Simulation summary

GGA-PBEsol predicts that Co3Sn3Si (space group Cm, #8) (+1% (001) biaxial strain) has a DOS near E_F (about ±0.2 eV) of 0.625 states/eV per atom, an E_strain of 1.707 meV atom⁻¹ and a ⟨σ_∥⟩ (tension positive) of 1.623 GPa.
rVV10 predicts that NbMoS4 (space group Cm, #8) has a DOS near E_F (about ±0.2 eV) of 0.506 states/eV per atom, a Hill-averaged shear modulus G_H of 32.02 GPa, a Hill Young's modulus E_H of 80.46 GPa and a VRH Poisson's ratio of 0.256.